DFT results

Calculations on CoCuInBi [Pmn21] with HSE06 yield an atomic volume of 17.6 Å3/atom.

With r2SCAN, we obtain for cubic AuSb [Fm-3m] an atomic volume of 23.1 Å3/atom.